{"compound": "KMnBi", "space_group": "P4/nmm, No. 129", "system": "neutral Mn vacancy, supercell size: 24 atoms", "method": "r2SCAN", "remark": "doubtful: the moment doesn't fit the electron count, so bands are partly filled on this k-mesh", "total spin moment per cell [μ_B]": 3.548, "maximum site-projected spin moment [μ_B]": 4.253}
{"compound": "YSc5N6", "space_group": "P2/m, No. 10", "method": "PBE", "average volume per atom [Å³ per atom]": 12.1}
{"compound": "BN", "system": "neutral B vacancy in a sheet, supercell size: 32 atoms", "method": "LDA", "calculated maximum bandgap in the neighbourhood of the Fermi energy [eV]": 3.028, "calculated ε(lowest unoccupied) − ε(highest occupied) [eV]": 0.101}
{"compound": "Zr2Au", "space_group": "I4/mmm", "system": "(101) surface, 15.7 Å film", "method": "PBEsol", "electronic DOS in a window of about ±0.2 eV centered on the Fermi energy [states/eV per atom]": 0.721}